An O atom (bonded to 1 Si at 1.69 Å and 2 Al at 1.83 to 1.90 Å; 1.0 Å into the amorphous Al2O3 from the interface) in a stack of Al₂O₃ on (001)-oriented Si was studied in HSE06 ΔSCF (remark: atoms' shifts narrowly missed their lab check; one small model of the interface), where its O 1s core-level shift with respect to the mean binding energy in the a-Al₂O₃ interior equals 0.80 eV.
Within r2SCAN+rVV10, individual Pb atom on a free-standing graphene membrane with one C vacancy, its 3 undercoordinated neighbours replaced by N (at its adsorption site) is found to have a Pb Bader charge of 1.21 e, a Hirshfeld magnetic moment of Pb of 0.00 μ_B, a total magnetization of 0 μ_B and a nearest-neighbor Pb–N distance of 2.23 Å.
the transition state of the gas-phase protolysis MoH2Cp2 + CH3OH → MoH2(CH3O)Cp + CpH (singlet-state reaction) was studied in ωB97X-D3(BJ), where its forming H–C bond length equals 1.32 Å and its Mayer bond order (MBO) of the H–C bond being formed equals 0.57.
Within a collision-limit estimate on ωB97M(2)//PBE0-D3(BJ), the gas-phase reaction HfCp2(OMe)2 → HfCp2(OMe) + OMe (remark: not checked against measurements) is found to have an upper limit of log10 k∞ (k∞ in s⁻¹) at 200 °C of -27.3, an upper limit of log10 k∞ (k∞ in s⁻¹) at 300 °C of -19.2 and an upper limit of log10 k∞ (k∞ in s⁻¹) at 400 °C of -13.5.
Within rev-vdW-DF2, CFO adsorbed on W(110) is found to have a d_min(O–W), adsorbate O to surface W of 2.10 Å, a d_min(C–W), adsorbate C to surface W of 2.14 Å, an O-C bond length of the adsorbed species of 1.40 Å and a C-F bond length of the adsorbed species of 1.37 Å.
Within DD-PBE0 on HSE06 geometries, Al on Hf's site in HfZrO4 (Pc) (polar orthorhombic phase, Hf and Zr in alternate (001) planes, charge +1, spin 1, about C1 symmetry, nucleus: Zr with 7 O at 2.04 to 2.29 Å, 3.8 Å from the atom with the most spin) (remark: a lower, rearranged state exists; the isotropic part is numerically unsure by about 3 MHz; the isotropic part lacks core polarization) is found to have an isotropic component of the ⁹¹Zr hyperfine tensor of 3.62 MHz.
Within r2SCAN+rVV10, the removal of one surface atom as SiF4(g) on α-cristobalite SiO2(101) with 4.9 F per nm², after replacing 0.6 O per nm² by 2 F each (1.63 nm² cell) (remark: not checked against measurements; an upper bound) is found to have an energy of removal at the most favourable site found, using surface ligands where any are needed of 5.17 eV.
polar orthorhombic (Pca21) ZrO2 with Sr on 3.12% of the cation sites and compensating vacancies on 1.56% of the O sites (clamped to the polar phase's (111) plane at +1% biaxial strain, in its own lowest orientation, one quasi-random Zr31SrO63 cell) was studied in PBEsol (remark: not checked against measurements), where its relative energy (polar Pca2_1 film = 0) equals 0.0 meV per formula unit.
wurtzite AlN co-doped with Be on 4.17% of cation sites and O on 4.17% of anion sites (σ = 0, single SQS configuration, Al₄₆Be₂N₄₆O₂) was studied in r2SCAN (remark: not checked against measurements), where its a-axis lattice constant equals 3.101 Å and its unit-cell edge c equals 4.956 Å.
Within PBEsol, a chlorine-for-silicon substitution (Cl(Si)) in MoSi₂ (I4/mmm) (remark: not checked against measurements) is found to have an E_f − E_f,min for Cl sites, Mo-rich limit bounded by zero native defect formation energy of 0.00 eV, an E_f − E_f,min for Cl sites, Si-rich limit bounded by zero native defect formation energy of 2.36 eV and a ΔE_f relative to the most stable Cl site (midpoint chemical potentials) of 0.00 eV.
An ordered alloy with Se substituting for 1 of 16 Si atoms in Si (Fd3̄m) (cell formula Si₁₅Se, SG F4̄3m, charge 0, tensile axis [111], other σ_ij = 0) was studied in r2SCAN (remark: the structure may change to another form before the highest stress; on a k-mesh that may miss the band edges), where its computed band gap at 4.4% tensile strain (highest occupied to lowest unoccupied level, zero if the solute adds carriers) equals 0.14 eV, its computed band gap at 4.7% tensile strain (highest occupied to lowest unoccupied level, zero if the solute adds carriers) equals 0.14 eV, its computed band gap at 5% tensile strain (highest occupied to lowest unoccupied level, zero if the solute adds carriers) equals 0.12 eV, its computed band gap at 7.5% tensile strain (highest occupied to lowest unoccupied level, zero if the solute adds carriers) equals 0.00 eV, its computed band gap at 10% tensile strain (highest occupied to lowest unoccupied level, zero if the solute adds carriers) equals 0.00 eV and its computed band gap at 12.5% tensile strain (highest occupied to lowest unoccupied level, zero if the solute adds carriers) equals 0.00 eV.
Within optB88-vdW//rev-vdW-DF2, N₂H₄* on Mo(110) with C5H5 preadsorbed at 2.3 nm⁻² (periodic surface cell of 1.75 square nanometres) (remark: the same calculation in rev-vdW-DF2 missed its lab check on clean surfaces; the clean surface's cell may differ in width) is found to have an adsorption energy penalty vs. the clean surface (positive = weaker binding) of 0.44 eV.
Within ωB97M-V//r2SCAN+rVV10, SiMeCl3 adsorbed on bare anatase TiO2(101) (adsorbed as the whole molecule, 0.86 per square nanometre) (remark: not checked against measurements; at best metastable, as a reacted form is lower in r2SCAN+rVV10) is found to have an E_ad (negative values indicate attraction to the surface) of -0.86 eV.
Within r2SCAN, a Ga atom (neighbours O at 1.84, 1.91, 1.97 and 2.01 Å; H at 1.71 Å; nearest metal Ga at 2.85 Å; 1.71 Å from the defect) at an O vacancy holding two H (charge +2; as one H on metal and a hydroxyl; the missing O was bonded to 3 Ga; nearest metals Ga at 1.8 Å, Ga at 1.9 Å, Ga at 2.4 Å, Ga at 3.1 Å and Ga at 3.5 Å) in Ga₂O₃ (amorphous) (remark: not checked against measurements; a learned potential made the glass; without the cell's charged background, about 0.2 eV higher per unit of positive charge; with the core hole its sign may differ) is found to have an initial-state chemical shift of the Ga 1s binding energy from its mean in the defect-free film of 0.69 eV and a defect-induced initial-state shift in the Ga 1s binding energy of the same atom of 0.62 eV.
Within PBEsol, polar orthorhombic (Pca21) ZrO2 with Sc on 6.25% of the cation sites and Ta on 6.25% of the cation sites (stress-free, one quasi-random Zr28Sc2Ta2O64 cell, uniform polarization reversal through the tetragonal structure) (remark: the same calculation in r2SCAN+rVV10 missed its lab check; real films switch at far lower fields) is found to have a forward-switching intrinsic E_c, from the steepest gradient of the energy–polarization path of 11.0 MV/cm and a backward intrinsic coercive field (maximum-slope estimate from the switching path) of 12.0 MV/cm.
Within B3LYP-D4/C-PCM, the intermediate in the aqueous cleavage of the Si-C bond of Si(OH)3-C≡CH (a cluster model of a low-k film, as made or after a plasma) by water (3 further explicit waters, in pure water, associative path; at this point: adduct) is found to have a length of the Si–C bond to the leaving group of 1.938 Å.
the gas-phase reaction CH3CH2CCH → CH2CCH + CH3 was studied in a collision-limit estimate on ωB97M-V//PBE0-D3(BJ) with Lindemann falloff (remark: not checked against measurements), where its log10 of the upper-bound first-order rate constant (s⁻¹) at 300 °C under 100 Pa of N₂ equals -11.5.
Within r2SCAN+rVV10, MoCl5 adsorbed on a full inhibitor layer of ethanol (bound by EtOH + OH* → C2H5O* + H2O; 4.7 per nm²) on amorphous Ta₂O₅ with 4.7 OH per 100 Å² of surface (1.27 nm² periodic slab model) (remark: it binds more strongly between the inhibitors; one patch of a glass that a learned potential made; the slab has a lower form) is found to have a smallest separation between an Cl atom of the molecule and an H atom of an inhibitor of 2.66 Å, a height of the precursor Mo atom above the topmost heavy atom of the undisturbed layer of 1.5 Å and a net molecular charge in the adsorbed state (Bader partitioning) of -0.09 e.
the elementary step TaHI₄(ads) + H(ads) → TaI₄(ads) + H₂(ads) on the Al-terminated (110) surface of Al₃Ta was studied in harmonic transition-state theory on rev-vdW-DF2 (remark: this method missed its lab check on barriers), where its common logarithm of the rate constant of the forward reaction in s⁻¹ per site, at 200 °C and unit coverages equals 1.5, its common logarithm of the rate constant of the forward reaction in s⁻¹ per site, at 300 °C and unit coverages equals 3.6, its common logarithm of the rate constant of the forward reaction in s⁻¹ per site, at 400 °C and unit coverages equals 5.0 and its log₁₀(k_−1/s⁻¹), reverse step, per site with θ = 1 for each reacting adsorbate, T = 300 °C equals 0.4.
A free-standing (111) nanofilm (thickness 1.86 nm) of Cu (Fm3̄m) (slab of 9 atomic layers, ordered N adlayer (9 atoms/nm²) on the top surface, 300 K, transport along [101̄]) was studied in r2SCAN (remark: not checked against measurements; the adsorbed layer is unstable against desorbing as molecules), where its ballistic electrical conductance per unit width with a rigid -0.2 eV shift of the Fermi level equals 18.7 G₀/nm, its ballistic electrical conductance per unit width with a rigid -0.1 eV shift of the Fermi level equals 18.8 G₀/nm, its ballistic electrical conductance per unit width with a rigid +0.1 eV shift of the Fermi level equals 18.9 G₀/nm and its ballistic electrical conductance per unit width with a rigid +0.2 eV shift of the Fermi level equals 18.5 G₀/nm.
The exchange of a host Au atom with a neighboring Au vacancy in Al₂Au (Fm3̄m) (jump vector (0, 0.5, 0.5) in fractional coordinates, jump length 4.25 Å) was studied in RPBE (remark: not checked against measurements), where its migration barrier equals 2.54 eV.
Within TASK, a stack of Al2O3 on As-terminated GaAs(001) (interface 2, the lower As-terminated (001) face of GaAs against Al2O3) (remark: one small model of the interface; the same calculation in HSE06 missed its lab check) is found to have a VBO, GaAs relative to a-Al₂O₃, E_v(GaAs) − E_v(a-Al₂O₃) of 3.35 eV and a height of the amorphous Al₂O₃ conduction band edge above that of GaAs of 1.20 eV.
The reaction O-H* + RuCpEt(CO)2 → O-RuEt(CO)2* + CpH (RuCpEt(CO)2 = dicarbonyl(cyclopentadienyl)(ethyl)ruthenium) on hydroxylated m-ZrO₂(1̄11) with 4.5 × 10¹⁴ bridging OH/cm² (1.33 nm² supercell, gas pressure 10 Pa) was studied in transition-state theory on ωB97M-V//r2SCAN+rVV10 (remark: not checked against measurements), where its Arrhenius activation energy for desorption of the gaseous product at 250 °C equals 0.94 eV and its log10 of the rate coefficient for desorption of the gaseous product in s⁻¹ at 250 °C equals 8.5.
Within PBEsol on r2SCAN geometries, Pt on Ta's site in amorphous TaN (mean over sites) (remark: not checked against measurements; a learned potential made the glass; some hops don't start from their lowest state; some hops end in hardly any well; sites were chosen for an easy hop of the host's atom) is found to have an energy barrier for hopping into an adjacent Ta vacancy of 0.67 eV.
Within r2SCAN, ZrN (Fm-3m) (in shear on (111) along [11-2], other stresses relaxed) is found to have a min. phonon freq. (21% shear strain, small-supercell q-points, excl. Γ acoustic modes, imaginary if < 0) of 2.09 THz and a min. phonon freq. (24.5% shear strain, small-supercell q-points, excl. Γ acoustic modes, imaginary if < 0) of 1.38 THz.
A carbon-for-aluminum substitution (C(Al)) in corundum (Al₂O₃) (charge +1, atom: O with 1 C at 1.30 Å and 1 Al at 2.01 Å, 1.3 Å from the defect) was studied in PBEsol ΔSCF on r2SCAN geometries (remark: such values missed their lab check), where its ΔE_B(O 1s) relative to the perfect crystal equals 2.70 eV.
the gas-phase DEA channel Si₃Cl₈ + e⁻ → Si(SiCl₃)Cl₂ + SiCl₃⁻ (parent molecule: octachlorotrisilane) was studied in r2SCAN-D4//ωB97X-D3(BJ) (remark: not checked against measurements), where its thermodynamic threshold energy at 0 K equals 0.23 eV.
the reaction Ti(N(CH3)2)2(C2H5)Cl* → Ti(N(CH3)2)2(C2H4)Cl* + H* on Al-terminated Al3Ti(110) was studied in harmonic transition-state theory on rev-vdW-DF2 (remark: this method missed its lab check on barriers; further bonds break past the saddle), where its log10 k_fwd (s⁻¹) at 200 °C equals 8.0, its log10 k_fwd (s⁻¹) at 300 °C equals 8.8, its log10 k_fwd (s⁻¹) at 400 °C equals 9.4 and its log₁₀(k_−1/s⁻¹), reverse step, per site with θ = 1 for each reacting adsorbate, T = 300 °C equals 11.8.
a shorted capacitor of wurtzite GaN (0001) between Ta-ended TaN(111) electrodes (8 cation planes thick, rock-salt TaN strained to fit the film, single domain) was studied in PBEsol in Quantum ESPRESSO on r2SCAN+rVV10 geometries (remark: not checked against measurements; an interface reacted; a band edge is near the Fermi level in r2SCAN+rVV10, so carriers may spill into the film), where its out-of-plane electric field E_z inside the film (negative if antiparallel to P) equals -2.6 MV/cm.
the oxidative attack of aqueous H₂SO₅ on the Si–C bond of the SiF₃-CH₃ cluster used to model a low-κ organosilicate (3 additional explicit water molecules, 1 M preassociated etchant, stepwise oxidation) was studied in PBE0-D3(BJ)/SMD//B3LYP-D4 (remark: this method missed its lab check; the change with temperature is unreliable; B3LYP-D4 and ωB97M-V disagree, so the saddle may be misplaced), where its common logarithm of the transition-state theory (TST) rate per bond per second with 1 molar pre-associated etchant at 80 °C equals -8.7 and its common logarithm of the transition-state theory (TST) rate per bond per second with 1 molar pre-associated etchant at 130 °C equals -7.3.
Within B2GP-PLYP-D3(BJ)//ωB97X-D3(BJ), the gas-phase ion-pair formation e⁻ + Ru(acac)(CO)2 → Ru(CO)2⁺ + acac⁻ + e⁻ (acac: acetylacetonato) (remark: not checked against measurements) is found to have a thermodynamic threshold energy at 0 K of 9.34 eV.
Within r2SCAN, P on Si's site in HfSiO4 (I41/amd) (net spin 0 μB at charge -1 and 1 μB at charge -2) (remark: it has rearranged away from the named sites; one charge is never the lowest (negative U); the carrier changes its orbital on the way; one charge would lose its carrier to a band; from an extrapolated curve; such barriers missed their lab check, and real ones can be far lower) is found to have a height of the crossing point above the initial-state minimum in the configuration coordinate diagram, electron capture at q = -1 of 0.71 eV, a non-radiative electron-capture barrier by Marcus theory, starting from charge state -1 of 0.65 eV and a ΔE_b for h⁺ capture (Marcus), initial charge state -2 of 1.82 eV.